{"compound": "ringwoodite (magnesium orthosilicate)", "system": "neutral Mg vacancy, supercell size: 28 atoms", "method": "PBEsol+D3", "net spin moment of the cell [μB]": 2, "largest spin moment on one atom [μB]": 0.275}
{"compound": "Mg4STe3", "space_group": "P3m1, No. 156", "system": "neutral Mg vacancy (site 2 of 4), supercell size: 32 atoms", "method": "AM05", "remark": "doubtful: the moment doesn't fit the electron count, so bands are partly filled on this k-mesh", "net spin moment of the cell [μB]": 0.638, "largest spin moment on one atom [μB]": 0.206}
{"compound": "HfZrO4 (HZO)", "space_group": "Pmmn, No. 59", "system": "Ta-for-Zr substitution, 1-in-8 replacement", "method": "r2SCAN+rVV10", "net spin moment of the cell [μB]": 1, "largest spin moment on one atom [μB]": 0.373}
{"compound": "Ba2AlTaO6 (barium aluminum tantalate)", "space_group": "P4/mmm, No. 123", "system": "neutral O vacancy (next to 1 Al and 1 Ta), supercell size: 40 atoms", "method": "DFT (r2SCAN)", "remark": "doubtful: the moment doesn't fit the electron count, so bands are partly filled on this k-mesh", "net spin moment of the cell [μB]": 1.109, "largest spin moment on one atom [μB]": 0.067}
{"compound": "β-silicon nitride", "system": "neutral N vacancy (site 1 of 2), supercell size: 28 atoms", "method": "DFT (PBE)", "remark": "doubtful", "net spin moment of the cell [μB]": 0.436, "largest spin moment on one atom [μB]": 0.112}
{"compound": "alpha-vanadium pentoxide", "system": "Sn-for-vanadium substitution, dopant: Sn, 25%", "method": "WC", "net spin moment of the cell [μB]": 0.927, "largest spin moment on one atom [μB]": 0.499}
{"compound": "InGaO3", "space_group": "Cm", "system": "neutral In vacancy (4-fold site), 30-atom cell", "method": "DFT (PBE)", "net spin moment of the cell [μB]": 3, "largest spin moment on one atom [μB]": 0.870}
{"compound": "tetragonal hafnium oxide", "system": "Nb-for-Hf substitution, biaxial ε_∥ = -2% on (001), doping level 1/8", "method": "AM05", "net spin moment of the cell [μB]": 1, "largest spin moment on one atom [μB]": 0.748}